[BEEF-vdW] ordered Sr0.25Ca0.75S (space group P4/mmm): calculated min. direct gap = 2.634 eV
[WC] Rb2SnF2Cl4 (space group C2/m): calculated min. direct gap = 3.494 eV